## Ta4W3 [R-3m], Zr substituting for Ta (next to 4 Ta and 4 W), 1 in 16
DFT (LDA) results
mean density of states in a window of roughly ±0.4 eV centred on EF: 0.895 states/eV per atom

## MgRh2PtB [#123], gallium atom occupying a boron lattice site (GaB), substituted fraction x = 1/8
DFT-PBEsol results
mean density of states in a window of roughly ±0.4 eV centred on EF: 0.655 states/eV per atom

## Mo3Rh5 [#38], neutral rhodium-on-molybdenum antisite defect (RhMo) (site 3 of 3), 32-atom supercell
DFT-PBEsol results
mean density of states in a window of roughly ±0.4 eV centred on EF: 0.808 states/eV per atom

## YLuSi2 [#6]
HISS results
mean density of states in a window of roughly ±0.4 eV centred on EF: 0.381 states/eV per atom
enthalpy of mixing ΔH_mix from the Cmcm end members YSi and LuSi: 6.280 meV atom⁻¹

## 1T-NbS2 [P-3m1]
GFN1-xTB (tight binding) results
mean density of states in a window of roughly ±0.4 eV centred on EF: 0.936 states/eV per atom

## LaIn2Sn [#123]
DFT-HSE06 results
mean density of states in a window of roughly ±0.4 eV centred on EF: 0.421 states/eV per atom

## TiRu6Al5 [#139], neutral ruthenium monovacancy (VRu) (next to 8 Al), 24-atom supercell
SOGGA11 results
mean density of states in a window of roughly ±0.4 eV centred on EF: 0.694 states/eV per atom

## MnAuCuAl [F-43m], neutral Al vacancy, 32-atom cell
mTASK results
mean density of states in a window of roughly ±0.4 eV centred on EF: 0.295 states/eV per atom
spin polarization near EF: -17.21 %
total spin moment ms of the cell: 34.88 μ_B
maximum local spin moment: 4.394 μ_B

## RuCuAl3 [#107], neutral copper monovacancy (VCu), 25-atom supercell
DFT (LDA) results
mean density of states in a window of roughly ±0.4 eV centred on EF: 0.272 states/eV per atom

## TiTa2NbC4 [#123], neutral tantalum-on-niobium antisite defect (TaNb), 32-atom supercell
DFT-HSE06 results
mean density of states in a window of roughly ±0.4 eV centred on EF: 0.259 states/eV per atom

## MgTi3C [#221], neutral magnesium-on-titanium antisite defect (MgTi), 40-atom supercell
OFR2 results
mean density of states in a window of roughly ±0.4 eV centred on EF: 0.637 states/eV per atom

## Sr3In11 [#12], lanthanum atom occupying a strontium lattice site (LaSr) (12-fold site), substituted fraction x = 1/6
DFT-PBEsol results
mean density of states in a window of roughly ±0.4 eV centred on EF: 0.390 states/eV per atom

## Mg2Si [P-62m]
MS-PBEl results
mean density of states in a window of roughly ±0.4 eV centred on EF: 0.209 states/eV per atom

## MnCoAl12 [#38]
DFT-HSE06 results
mean density of states in a window of roughly ±0.4 eV centred on EF: 0.250 states/eV per atom

## Nb3Si2 [#127]
HSE03 results
mean density of states in a window of roughly ±0.4 eV centred on EF: 0.475 states/eV per atom

## Cu2In [#227]
vdW-DF2 results
remark: doubtful
mean density of states in a window of roughly ±0.4 eV centred on EF: 0.288 states/eV per atom

## La6GeTe5 [C2/m], Cl substituting for Te (site 3 of 3), 1 in 15
vdW-DF results
mean density of states in a window of roughly ±0.4 eV centred on EF: 0.636 states/eV per atom

## Ba4TaRu3O12 [#166], neutral barium monovacancy (VBa) (site 1 of 2), 40-atom supercell
r2SCAN+D3(BJ) results
mean density of states in a window of roughly ±0.4 eV centred on EF: 0.284 states/eV per atom
spin polarization near EF: -58.00 %
total spin moment ms of the cell: 7.992 μ_B
maximum local spin moment: 1.423 μ_B

## ZrCo3B2 [#166], hafnium atom occupying a zirconium lattice site (HfZr) (site 1 of 2), substituted fraction x = 1/6
r2SCAN+SOC results
mean density of states in a window of roughly ±0.4 eV centred on EF: 0.490 states/eV per atom

## Mg3La4Zn [P4/mmm], neutral Zn-on-La antisite (14-fold site), 32-atom cell
DFT-r2SCAN results
mean density of states in a window of roughly ±0.4 eV centred on EF: 0.968 states/eV per atom

## YAg8Al4 [#12]
DFT-HSE06 results
mean density of states in a window of roughly ±0.4 eV centred on EF: 0.287 states/eV per atom

## TaNb2VN4 [#156]
SOGGA results
mean density of states in a window of roughly ±0.4 eV centred on EF: 0.169 states/eV per atom

## HfZr3 [#25], neutral zirconium-on-hafnium antisite defect (ZrHf), 32-atom supercell
DFT-HSE06 results
mean density of states in a window of roughly ±0.4 eV centred on EF: 0.686 states/eV per atom

## BaCo2Ga9 [#191], neutral hydrogen interstitial defect (H_i), 24-atom supercell
HISS results
mean density of states in a window of roughly ±0.4 eV centred on EF: 0.110 states/eV per atom

## Ca2Rh3AlSi4 [#115], neutral silicon monovacancy (VSi) (site 1 of 3), 30-atom supercell
WC results
mean density of states in a window of roughly ±0.4 eV centred on EF: 0.498 states/eV per atom

## Cs3KNiO4 [#8]
DFT-PBEsol results
mean density of states in a window of roughly ±0.4 eV centred on EF: 0.642 states/eV per atom
spin polarization near EF: -80.55 %
maximum local spin moment: 0.855 μ_B
enthalpy of mixing ΔH_mix from the C2/m end members Cs4NiO4 and K4NiO4: 6.554 meV atom⁻¹

## Sn3Si3C4Ge2 [#8]
r2SCAN+rVV10 results
mean density of states in a window of roughly ±0.4 eV centred on EF: 0.122 states/eV per atom

## NbW4AlN6 [#156], neutral nitrogen monovacancy (VN) (site 2 of 6), 48-atom supercell
DFT-HSE06 results
mean density of states in a window of roughly ±0.4 eV centred on EF: 0.409 states/eV per atom

## MgSc2InN [#123], neutral indium monovacancy (VIn), 30-atom supercell
HSE12s results
mean density of states in a window of roughly ±0.4 eV centred on EF: 0.307 states/eV per atom

## SrMgRh4 [#216], neutral oxygen interstitial defect (O_i), 24-atom supercell
r2SCAN+D3(BJ)-ATM results
mean density of states in a window of roughly ±0.4 eV centred on EF: 0.929 states/eV per atom

## Sr8RhAu2 [C2/m]
r2SCAN+SOC results
mean density of states in a window of roughly ±0.4 eV centred on EF: 0.669 states/eV per atom

## Ti4O5 [#87], tantalum atom occupying a titanium lattice site (TaTi), doped with 25% tantalum
AM05 results
mean density of states in a window of roughly ±0.4 eV centred on EF: 0.430 states/eV per atom